With HSE06 at r²SCAN's lattice, we obtain for a complex of H in an interstitial position and a vacant O site (H_i–Vac_O) in rutile tin(IV) oxide (defect charge +1, point group C2v) (remark: the H fills the vacancy) an average H–Sn bond length over 3 bonds to the defect H of 2.151 Å. Calculations on a Zn atom (bonded to 5 O; to 4 O without the defect; 2.38 Å from the defect) at interstitial H (charge -1; as a hydroxyl; nearest metals In at 2.2 Å, Zn at 2.4 Å, Zn at 2.5 Å, In at 2.5 Å and In at 2.9 Å) in a-In–Ga–Zn–O with cation ratio In:Ga:Zn = 5:1:6 with r2SCAN meta-GGA (remark: not checked against measurements; a learned potential made the glass; metals trap two of the electrons, and in HSE06 such forms are almost never as stable as charge +1; includes a lasting rearrangement of the glass; without the cell's charged background, about 0.2 eV higher per unit of positive charge; with the core hole its sign may differ) yield a ΔE_B(Zn 1s, initial state) with respect to the pristine-film Zn average of 0.15 eV and an initial-state Zn 1s core-level shift (CLS) from the same atom's binding energy in the pristine structure of 0.16 eV. With r²SCAN+rVV10, we obtain for hydroxylated monoclinic ZrO2(-111), with 4.5 bridging OH per nm², after replacing 4.5 OH per nm² by Br (in-plane supercell area: 1.33 nm2) (remark: from a provisional projection) an arithmetic mean of the Br-Zr ICOHP over added Br atoms bonded to 2 Zr of -2.60 eV and an avg. Br-Zr bond order from ICOBI, added Br on 2 Zr of 0.47. With transition-state theory on optB88-vdW//r²SCAN+rVV10, we obtain for butanal adsorbed on bare Mo(110) slab (1.12 nm² surface unit cell, gas-phase pressure of 10 Pa) (remark: not checked against measurements) a log10 of the equilibrium site occupancy (fraction of sites) by the intact molecule at 250 °C, neglecting reactions of 0.0. Calculations on interstitial S atom at a basal edge dislocation with b = 1/3⟨11-20⟩ in cobalt metal (#194) (1/3⟨11-20⟩(0001) slip system, line direction ξ = ⟨1-100⟩, 1 defect per 8.7 Å of line length) with RPBE yield a distance between S and its closest neighboring atom at the core of 2.11 Å, a Loewdin partial charge of the sulfur atom at the dislocation core of -0.23 e, a Hirshfeld magnetic moment of S at the dislocation core of 0.01 μB, a separation between the most favourable binding site and the centre of the dislocation core of 2.2 Å and an excess Voronoi cell volume at its preferred segregation site in the solute-free core of 4.6 %. Calculations on tBuNH2 adsorbed on hydroxylated monoclinic HfO2(-111), with 2.3 terminal OH and 2.3 bridging OH per nm² (coverage 0.76 per nm², intact) with r²SCAN+rVV10 yield a minimum N-Hf distance between adsorbate N and surface Hf of 2.41 Å, a minimum H-bond length, adsorbate N-H···O (H···acceptor distance) of 1.88 Å, a largest change in carbon-nitrogen bond length on adsorption of 0.024 Å and a largest change in nitrogen-hydrogen bond length on adsorption of 0.014 Å. Calculations on aluminum(III) oxide (#167) (corundum structure, uniaxial strain perpendicular to (11-20), in-plane lattice parameters fixed) with r2SCAN meta-GGA (remark: not checked against measurements; approximate; only a few wavevectors were tested) yield an ideal strength (true stress, limited by elastic instability) of 40.6 GPa and a tensile engineering strain at first instability of 12.2 %. Calculations on the gas-phase ion-pair formation e⁻ + Rh(EtCp)(C2H4) → Rh(C2H4)⁺ + EtCp⁻ + e⁻ with r²SCAN-D4//ωB97X-D3(BJ) (remark: not checked against measurements) yield a 0 K thermochemical threshold energy of 8.89 eV. With r2SCAN meta-GGA, we obtain for an O atom (bonded to 2 In, 1 Ga and 1 Zn; 3.94 Å from the defect) at an O vacancy (charge 0; the missing O was bonded to 2 In and 1 Ga; nearest metals Ga at 1.6 Å, In at 1.9 Å, In at 2.6 Å, Zn at 2.7 Å and Zn at 2.9 Å) in a-In–Ga–Zn–O with cation ratio In:Ga:Zn = 2:1:1 (remark: such values missed their lab check; a learned potential made the glass) an electric quadrupole coupling constant C_Q of the O-17 nucleus of 2.95 MHz and a quadrupole asymmetry parameter η of 0.41. Calculations on gaseous RhF2 (name: rhodium difluoride) with CCSD(T)//ωB97X-D3(BJ) (remark: not checked against measurements) yield a vertical IP of 11.04 eV, a first adiabatic ionization energy of 10.82 eV, a vertical first electron affinity of 2.54 eV, an EA_adiab of 2.66 eV and a negative-ion vertical detachment energy of 2.89 eV. Calculations on the gas-phase dissociation TiCl3(SMe)⁻ → TiCl2(SMe) + Cl⁻ with ωB97M-V//ωB97X-D3(BJ) (remark: not checked against measurements; unsure, as CCSD(T) disagrees) yield a dissociation energy (T = 0 K) of 3.10 eV. Calculations on Al(100) + 25.1 F/nm² (adsorbed on the bare surface) (in-plane supercell area: 1.27 nm2) with r²SCAN+rVV10 (remark: a rebuilt layer, which a real surface needn't reach; this method missed its lab check on level shifts) yield a φ of 4.60 eV and a Φ(modified) − Φ(unmodified) of 0.18 eV. Calculations on an O atom (bonded to 2 Ga and 1 Zn; 3.28 Å from the defect) at an O vacancy (charge +2; the missing O was bonded to 2 Ga and 1 Zn; nearest metals Zn at 2.2 Å, Ga at 2.3 Å, Ga at 2.3 Å, Ga at 3.0 Å and Ga at 3.2 Å) in amorphous In-Ga-Zn oxide (In:Ga:Zn = 1:2:1) with LAK on r²SCAN geometries (remark: such values missed their lab check; a learned potential made the glass) yield an electric quadrupole coupling constant C_Q of the O-17 nucleus of 4.65 MHz. Calculations on P42/nmc Hf0.25Zr0.75O2 containing 3.12% uncompensated V_O per O site (zero pressure, one Zr24Hf8O62 SQS) with HSE06 hybrid DFT (remark: not checked against measurements) yield a mean electronic dielectric constant of 5.05. With rev-vdW-DF2//r²SCAN+rVV10, we obtain for the reaction InH2* + F* → In vacancy + InH2F(g) at a top In atom (originally bonded to 3 O and 3 F) on fluorine-terminated bixbyite-type In2O3(111) with a F surface density of 3.4 nm⁻² (in-plane supercell area: 1.78 nm2) (remark: not checked against measurements; a state may be metastable) a desorption energy of the volatile etch product of 3.12 eV. Calculations on the gas-phase reaction Zr(nPr)4 → ZrH(nPr)3 + propene with ωB97M(2)//PBE0-D3(BJ) (remark: not checked against measurements) yield a reaction enthalpy ΔH_r at T = 298 K of 112.6 kJ mol⁻¹. With optB88-vdW on rev-vdW-DF2 geometries, we obtain for an ordered monolayer of the amine C6H7N (R-NH2 → RNH2*, R = phenyl) on unmodified tungsten (110) (Γ = 3.54 molecules nm⁻², 1/cell) (remark: not checked against measurements; noisy by about 0.05 eV) a Φ_bare of 5.05 eV. Calculations on the gas-phase dissociative ionization e⁻ + InMe(NEtMe) → InMe + NEtMe⁺ (rearranged) + 2 e⁻ with r²SCAN-D4//ωB97X-D3(BJ) (remark: not checked against measurements) yield a 0 K thermochemical threshold energy of 6.43 eV. With binary-encounter-Bethe (BEB) theory on Hartree-Fock orbitals with an ωB97M-V threshold, we obtain for gaseous SOBr2 (name: thionyl bromide) (remark: not checked against measurements) a Maxwell-averaged electron ionisation rate coefficient ⟨σv⟩ at T_e = 2 eV of 2.3e-16 m³/s, a Maxwell-averaged electron ionisation rate coefficient ⟨σv⟩ at T_e = 3 eV of 2.1e-15 m³/s, a Maxwell-averaged electron ionisation rate coefficient ⟨σv⟩ at T_e = 5 eV of 1.5e-14 m³/s and a Maxwell-averaged electron ionisation rate coefficient ⟨σv⟩ at T_e = 10 eV of 7.9e-14 m³/s. Calculations on the reaction N-H* + AlMe2(OiPr) → N-AlMe(OiPr)* + CH4 (first ligand exchange) on (101)-oriented SiO2 in the α-cristobalite phase with a surface NH2 concentration of 4.9/nm² (1.63 nm² simulation cell) with rev-vdW-DF2//r²SCAN+rVV10 (remark: r2SCAN+rVV10 missed its lab check on barriers; the surface is metastable, as it has a lower form) yield a forward reaction barrier from the adsorbed state of 1.31 eV, an apparent activation energy (TS relative to the separated reactants) of -0.15 eV and a backward barrier from the adsorbed products of 2.05 eV. With r²SCAN+rVV10 with PBEsol's Born charges and ε∞, we obtain for Zr-substituted perovskite SrTiO3 (1 Zr on Ti sites per 4 formula units) (fully strained (110) film on SrRuO3, space group P1, axes a_pc ≤ b_pc, single domain, T = 0 K, fixed strain) (remark: this method missed its lab check; for one orientation of the dopants; seems to include a switch that may be irreversible; the cell is polar, so this may be a frozen ferroelectric's response; omits the quantum motion that keeps real SrTiO3 non-polar) a through-thickness large-signal dielectric constant κ for a ±1 MV/cm field swing of 229, a field-induced polarization perpendicular to the film at 1 MV/cm, for the stiffer field polarity of 19.64 μC/cm² and an ESD (1 MV/cm, field normal to film, stiffer sense) of 3.03 J/cm³. With LAK + Landauer transport, we obtain for the C54 TiSi2(001) / 3 atomic planes of Ta-terminated rock-salt TaN(111) / bcc Mo(110) junction (in bottom-up order, commensurate supercell of 6:14:16 surface cells, at most 2.5% strain, close-packed directions of adjacent crystals misoriented by 18° then 0°, a shortest and c longest) (remark: the same calculation in r2SCAN missed its lab check on sharp joins of pure metals; an idealized interface) an ASR (area-specific resistance) of 2.67 fΩ m², an average interface reflection coefficient for electrons coming from the TiSi2 below of 54.5 %, a mean electron reflection probability for incidence from the upper Mo of 77.2 % and an areal Landauer conductance of 0.2471 ×10¹⁵ S/m². Calculations on a surface Ru atom (bonded to H and 9 Ru, and to S of the adsorbate; 0.1 Å above the adsorbate-free surface's top heavy atom) beside reacted BuSH (split into C4H9S (on Ru) and H (on Ru)) on Ru(0001) (clean surface) (adsorbed at a surface density of 0.99 × 10¹⁴ per cm²) with PBEsol ΔSCF on r²SCAN+rVV10 geometries (remark: its lab check passed, but had no case like this; other products may be lower) yield a binding energy of the Ru 3d5/2 photoemission line (zero at the Fermi level, calibrated using one measured line) of 279.78 eV and a Ru 3d5/2 binding energy shift relative to the substrate peak of -0.21 eV. With scalar-relativistic CCSD(T), we obtain for a single gas-phase pair of neutral F and K atoms (lowest electronic state found, head-on collision, vs. center-of-mass energy) (remark: not checked against measurements) a r_min(E = 1000 eV) of 0.3661 Å and a r_min(E = 3000 eV) of 0.2243 Å.